Computed values

Task: estimate the finite-field PBEsol result for those unreacted O-H bonds that were held in place (3 per cell) around the step N-H* + SiMe3(NMe2) → N-SiMe3* + HNMe2 on aminated monoclinic HfO₂(001) bearing 3.8 μ-NH₂ and 3.8 μ-OH per nm² (1.1 nm² cell) (remark: not checked against measurements; the product may have lower forms; each bond is taken as a local mode).
Answer: total IR intensity of their stretching modes after the reaction step (electric field normal to the surface) 2 km/mol

Task: estimate the finite-field PBEsol result for those unreacted O-H bonds that were held in place (2 per cell) around the step Ga-O-H* + HfCl4 → Ga-O-HfCl3* + HCl (earlier: GaMe3 binds at O-H and loses Me as CH4, then H2O replaces the grafted group's Me with OH, releasing CH4 (twice)) on α-cristobalite SiO2(101) with 4.9 single silanols per nm² (1.6 nm² cell) (remark: not checked against measurements; another conformer than in r2SCAN+rVV10; each bond is taken as a local mode).
Answer: pre-reaction IR intensity summed over their stretching modes, with the field perpendicular to the surface 187 km/mol